Crystal, Symmetry, System, Functional, Remark, Result
amorphous HfO2 with 6.7 OH/nm², -, "reaction Hf(NEtMe)4 → HfC12H32N4(H)* (in which the surface's O-H bond parts, with what it took from the surface in brackets; Hf(NEtMe)4 = tetrakis(ethylmethylamido)hafnium) at a full inhibitor layer of butylphosphonic acid (bound by BuPO3H2 + OH* → PC4H10O3* + H2O; 3.3 per nm²), 1.19 nm² slab cell, gas phase at 10 Pa", transition-state theory on optB88-vdW//r2SCAN+rVV10, not checked against measurements; an unconfirmed saddle; one patch of a glass that a learned potential made; with estimated vibrations, log10(k/s⁻¹) from the adsorbed state at 250 °C -5.1
gas-phase dissociative electron attachment e⁻ + InMe2(SiCl3) → InMe2 + SiCl3⁻, -, -, ωB97M-V//ωB97X-D3(BJ), not checked against measurements, thermochemical threshold at 0 K -0.16 eV
low-density amorphous InGaZnO4 (5.53 g/cm³), -, "O atom (bonded to 1 In, 1 Ga and 2 Zn; 3.08 Å from the defect) at an O vacancy holding one H (charge +1; as H on metal; the missing O was bonded to 2 In, 1 Ga and 1 Zn; nearest metals Ga at 1.7 Å, Zn at 2.0 Å, In at 2.6 Å, In at 2.9 Å and Ga at 3.2 Å)", DFT (r2SCAN), "such values missed their lab check; a learned potential made the glass; the sign means little, as η is near 1", ¹⁷O quadrupolar coupling constant C_Q -1.43 MHz; η (EFG) 0.94
gaseous RuCl2(CO)4, -, name: tetracarbonyldichlororuthenium, ωB97M-V without VV10//ωB97X-D3(BJ), -, μ 5.54 D
Cl atom loss from gaseous ZnCl(NiPr2) to form Zn(NiPr2), -, -, ωB97M-V//ωB97X-D3(BJ), not checked against measurements, BDE(0 K) 4.70 eV
amorphous In-Ga mixed oxide with a molar In-to-Ga ratio of 3:1, -, "O atom (bonded to 4 In; 3.75 Å from the defect) at an O vacancy holding two H (charge 0; as two H on metals; the missing O was bonded to 1 In and 2 Ga; nearest metals Ga at 1.8 Å, In at 2.2 Å, Ga at 2.5 Å, Ga at 2.9 Å and Ga at 3.5 Å)", DFT (r2SCAN), such values missed their lab check; a learned potential made the glass, ¹⁷O quadrupolar coupling constant C_Q 3.69 MHz; η (EFG) 0.16
TiO2 in the rutile structure with Si occupying 3 of the Ti sites in 8 formula units, -, "one quasi-random cell, stress-free, space group P-1, the ideal rutile cell's axes a ≤ b, single domain at 0 K and fixed strain", r2SCAN+rVV10 with PBEsol's Born charges and ε∞, this method missed its lab check; functionals give different space groups; undoped rutile TiO2 comes out much too soft, ΔD/(ε0 ΔE) along b between E = ±1 MV/cm 51.0; b-axis polarization induced by an electric field of 1 MV/cm 4.43 μC/cm2; stored energy density ∫E dP from 0 to 1 MV/cm along b 2.20 J/cm³
amorphous In-Zn mixed oxide with a molar In-to-Zn ratio of 1:3, -, nearest metal to an H on metal at interstitial H (charge -1), r2SCAN ΔSCF, not checked against measurements; a learned potential made the glass; some sites include a lasting rearrangement of the glass; most sites probably have a lower form, site-to-site variation (1σ) in the Zn 2p core-level shift across the 15 sites where the atom in question is Zn 0.20 eV
tetragonal (P42/nmc) Hf0.5Zr0.5O2 with Pb on 3.12% of the cation sites and compensating vacancies on 1.56% of the O sites, -, "stress-free, one quasi-random Zr16Hf15PbO63 cell", r2SCAN+rVV10, "the cell is held, and may deform if free", effective phonon frequency of the polar modes 163 1/cm
amorphous Al2O3 with 7.2 OH per nm², -, "reaction O-H* + MoCl5 → O-MoCl4* + HCl at a full inhibitor layer of pyrrole (bound by pyrrole + OH* → C4H4N* + H2O; 2.7 per nm²), less one molecule per cell,, 1.11 nm² cell", r2SCAN+rVV10, not checked against measurements; an unconfirmed saddle; one patch of a glass that a learned potential made; the slab has a lower form, "saddle-point energy relative to the isolated reactants -0.92 eV; transition-state energy relative to the adsorbed state 0.87 eV; shift of the transition-state energy by the inhibitor, inhibited less uninhibited surface, each at its best site 0.39 eV"
magnesia, "Fm-3m, No. 225", "O-site C (C_O), defect conc. 1E20/cm³, zero charge, 2 unpaired e⁻", PBEsol (partly with r2SCAN force constants) + T-matrix and Boltzmann transport, the same calculation in r2SCAN missed its lab check; leaves out scattering by the defect's spin or reorientation; the change in the bonds probably reaches beyond the atoms calculated, lattice thermal conductivity at 300 K with defect scattering from the mass difference only 54.0 W m⁻¹ K⁻¹; LTC at 300 K with the defect modelled solely by changes in interatomic force constants 44.2 W m⁻¹ K⁻¹
"S at the Mo/β-Si3N4 coincidence phase boundary, (110) plane of Mo against (0001) plane of β-Si3N4", -, "A = 1.05 nm² per solute, coincidence lattice of 15:2 surface meshes, azimuthal rotation 19.5°, Si3N4 strained by 3.6% and 1.5%", DFT (r2SCAN), "this method missed its lab check; an idealized interface, with no sites tried inside the Si3N4; the fracture surfaces are metastable", "effect of solute on work of separation, per solute atom, Rice-Wang (positive = cohesion-enhancing, negative = embrittling), Mo-side fracture surface carrying the solute -2.10 eV; areal change in interface separation energy caused by the solute, solute left on the Mo surface -0.32 J/m²"
solid C3H9Cl3N2Si (SMILES CN(C)N(C)[Si](Cl)(Cl)Cl), -, P21/c molecular crystal with 4 formula units in the primitive unit cell, rev-vdW-DF2, -, ρ 1.574 g/cc; length of the crystallographic unique axis 11.453 angstrom; lowest optical phonon frequency at q = 0 19 1/cm
Ir(111) with a quarter monolayer of O adsorbed at fcc hollows in a (2×2) pattern, -, "surface Ir atom (bonded to 9 Ir, and to Cl of the adsorbate; 1.2 Å below the adsorbate-free surface's top heavy atom) beside intact adsorbed SiMe3Cl, coverage = 0.98/nm2", r2SCAN on r2SCAN+rVV10 geometries, "at best metastable, as a reacted form is lower", "Ir Bader charge (ground state) 0.04 e; Bader charge on core-ionised Ir, counting the hole's positive charge -0.12 e"
scission of surface-bound Ti(NH2)F3 into surface-bound TiF3 and NH2 on the N/Ti termination of TiN(100), -, -, rev-vdW-DF2, this method puts whole depositions too far uphill, "reaction energy relative to isolated adsorbed species, without coadsorbate interactions 1.79 eV"
gaseous BCl2(NH2), -, name: aminodichloroborane, ωB97M-V without VV10//ωB97X-D3(BJ), -, μ 2.72 D
zircon-type hafnium orthosilicate, -, "Si-site Al (Al_Si), charge 0, spin 1/2, about Cs symmetry, nucleus: O with 1 Si at 1.63 Å and 2 Hf at 2.11 to 2.30 Å, 2.79 Å from the atom with the most spin, mean of 2 alike", r2SCAN on HSE06 geometries, "a lower, rearranged state exists", ¹⁷O NQCC 2.57 MHz; local spin population from Voronoi analysis 0.036 electrons
amorphous 4:2:3 indium-gallium-zinc oxide, -, "In atom (bonded to 6 O; 2.51 Å from the defect) at interstitial H (charge -1; as a hydroxyl; nearest metals In at 2.3 Å, In at 2.5 Å, Zn at 2.5 Å, In at 2.6 Å and In at 2.8 Å)", LAK on r2SCAN geometries, "such values missed their lab check, which had only other elements; a learned potential made the glass; metals trap two of the electrons, and in HSE06 such forms are almost never as stable as charge +1; the sign means little, as η is near 1", C_Q (e²qQ/h) of ¹¹⁵In 278 MHz
fluorinated anatase TiO2 (101) slab with 10.3 F atoms per square nanometre, -, "reaction Ti(CH3)3* + F* + CH4(g) → Ti(CH3)4* + HF(g) at a top Ti atom (originally bonded to 4 O and 2 F), surface area of 1.16 nm² per cell", rev-vdW-DF2//r2SCAN+rVV10, not checked against measurements; a state may be metastable, reaction energy of ligand uptake 2.36 eV
isolated neutral Br–Nb atom pair, -, "lowest state identified, spin-unrestricted SCF", scalar-relativistic r2SCAN, -, N↑ − N↓ at 0.35 Å separation 0.00; N↑ − N↓ at 0.4 Å separation 0.00; N↑ − N↓ at 0.45 Å separation 0.00; N↑ − N↓ at 0.5 Å separation 2; N↑ − N↓ at 0.6 Å separation 0.00; N↑ − N↓ at 0.7 Å separation 0.00
4H-carborundum, -, "Si-site Mg (Mg_Si), 4H, Si k site, charge state +1, S = 3/2, approx. C_3v symmetry", DD-PBE0 on HSE06 geometries, -, total net spin on carbon atoms 2.74 electrons; total net spin on magnesium atoms 0.14 electrons; total net spin on silicon atoms 0.12 electrons
cyclo[CH(CH2CH3)CH2CH2CH2CH2]* → cyclo[C(CH2CH3)CH2CH2CH2CH2]* + H* on Ru(0001), -, -, harmonic transition-state theory on r2SCAN+rVV10//rev-vdW-DF2, the same calculation in rev-vdW-DF2 missed its lab check on barriers, "200 °C forward rate constant, log10(k/s⁻¹) 5.4; 300 °C forward rate constant, log10(k/s⁻¹) 6.6; 400 °C forward rate constant, log10(k/s⁻¹) 7.5; log10 of the reverse rate constant in s⁻¹ at 300 °C, per site at unit coverages 5.8; log10 of the reaction probability per incident gas molecule at 300 °C -0.8"
Sb adatom on free-standing monolayer h-BN, -, -, r2SCAN+rVV10, -, stable charge state at midgap Fermi level 0.00 e
interstitial H in amorphous In-Zn oxide (In:Zn = 1:2), -, 156-atom sample no. 2, HSE06 (relaxed in HSE06) + transition-state theory with r2SCAN prefactors, "a learned potential made the glass; the activation energy is too high, to judge by measurements; corrected for the glass's own relaxation", "Ea of defect diffusion in charge state +1, 100–400 °C 1.31 eV; lg(D0 / cm² s⁻¹), charge state +1, Arrhenius fit over 100–400 °C -1.5"